Simulation summary

1. BaMnO3 (space group Pnma), temperature: 300: r2SCAN (remark: without scattering by spins) κ_L along the highest-κ direction at 300 K (r2SCAN, BTE) 30.77 W/mK, directionally averaged lattice thermal conductivity κ_l at 300 K for a monoisotopic composition (Peierls–Boltzmann equation, r2SCAN) 12.20 W/mK, BTE-calculated LTC along the a axis at 300 K using r2SCAN 30.77 W/mK, b-axis lattice thermal conductivity at 300 K from the Boltzmann transport equation with r2SCAN 2.33 W/mK, lattice thermal conductivity along the c axis at 300 K (BTE, r2SCAN) 2.47 W/mK
2. Mg7Sn2Sb2 (space group Fd-3m), temperature: 300, bands: hse06, carriers: electrons, doping: 19: r2SCAN's bands fitted to HSE06's (with spin-orbit coupling) band-gap energy of the bands employed, from HSE06 with spin-orbit coupling (SOC) 0.39 eV
3. Na2GeICl3 (space group Imm2): r2SCAN+rVV10 heat of formation -1.44 eV per atom
4. HgCd2ZnSb4 (space group P21), temperature: 600, bands: hse06, carriers: holes, doping: 19: strained cells' stresses (r2SCAN) P-wave modulus M as provided to AMSET 77 GPa
5. Ba3CaTe2S3 (space group P63/m), temperature: 600, bands: hse06, carriers: electrons, doping: 19: strained cells' levels (r2SCAN, without spin-orbit coupling) deformation potential constant E_1 for electrons 2.4 eV
6. Lu2Cu2O5 (space group Pna21): r2SCAN maximum local magnetic moment 0.64 μ_B, magnetization 0.00 T, FM stabilisation energy against the most favourable competing order -1 meV per magnetic atom
7. RbBaTiNbO6 (space group P4mm): r2SCAN+rVV10 calculated E_g 1.20 eV
8. Sr6CaBi2F10 (space group I4/mmm): r2SCAN, for the best-conducting or the mean polarisation lowest plasmon excitation energy (polarization-averaged or polarized along the best-conducting direction) 2.32 eV
9. TaCoSi (space group F-43m): r2SCAN mass per unit volume 10.18 g/cm^3, formation energy with respect to competing phases 63 meV per atom, E_coh 6.40 eV per atom
10. BiO2 (space group C2/c): r2SCAN+rVV10 magnetic moment 0.00 Bohr magnetons per atom
11. CdAlSiAs3 (space group Cc): r2SCAN mean atomic volume 23.6 Å3/atom
12. marcasite-type FeSe2 (space group Pnnm): r2SCAN electronic part of the relative permittivity at the r²SCAN level 18.06